Task: estimate the r²SCAN result for Y4Mg3Zn (P4/mmm).
Answer: mean Bader basin volume (Y) 22.2 Å³, mean Bader basin volume (Mg) 30.2 Å³ and mean Bader basin volume (Zn) 31.8 Å³

Task: estimate the r²SCAN result for NbNiSi$_2$ (P4/nmm, tetragonal).
Answer: electrons per atom (filled shells, Nb 4d) 4.6, band centre from the Fermi level (filled shells, Nb 4d) -2.79 eV, electrons per atom (filled shells, Ni 3d) 8.8, band centre from the Fermi level (filled shells, Ni 3d) -2.57 eV, electrons per atom (filled shells, Si 3p) 2.8 and band centre from the Fermi level (filled shells, Si 3p) -4.01 eV